Calculated properties

PBEsol gives diffusive transport of thorium along the Σ3[1-10](111) symmetric tilt GB in iridium (fcc) (remark: the same calculation in r2SCAN missed its lab check) an energy of the segregated solute minus that at its most stable site in bulk Ir of -0.21 eV.
PBEsol gives diffusion of Ru along the coincidence interface between Ir(111) and Ti-terminated TiN(111) (matched at 16:13 surface cells, rotated by 13.9°, TiN strained by 0.8% and 0.8%) (remark: the same calculation in r2SCAN missed its lab check; an idealized interface; metastable, as the host can rebuild around the defect; not relaxed in its magnetic state) an energy of the segregated solute minus that at its most stable site in bulk Ir of 0.03 eV.